- (001)-oriented KNiGa₂(PO₄)₃·2H₂O surface (space group C2/c), O termination above a half-occupied layer of H and OH, from the bulk band edges: r2SCAN+U electron affinity 3.30 eV
- (100)-oriented LaZnPO surface (space group P4/nmm), LaZnPO termination above LaZnPO, from the bulk band edges: DFT-HSE06 electron affinity 2.72 eV
- (010)-oriented AgZnGaTe₃ surface (space group Cm), AgZnGaTe₃ termination above AgZnGaTe₃, from the bulk band edges: DFT-HSE06 electron affinity 4.13 eV
- LiSi2B (space group P42/nmc), (101) surface, ending in Li over 2 Si, from the bulk band edges: DFT-HSE06 electron affinity 2.56 eV
- SrAl₂S₄ (strontium thioaluminate) (space group Fddd), (001)-oriented surface, a half-occupied layer of Sr termination above S, from the bulk band edges: DFT-HSE06 electron affinity 0.35 eV
- (0001)-oriented Ba₂MgH₆ surface (space group P3̄m1), Ba termination above 3 H, from the bulk band edges: DFT-HSE06 electron affinity 0.23 eV
- (101)-oriented ordered Hf₀.₅Zr₀.₅O₂ surface (space group I4₁md), 2 O termination above 2 O and Hf₃Zr, from the bulk band edges: DFT-HSE06 electron affinity 2.35 eV
- CuCdF4 (space group I4/mcm), (101) surface, ending in F over Cu, from the bulk band edges: DFT-HSE06 electron affinity 3.93 eV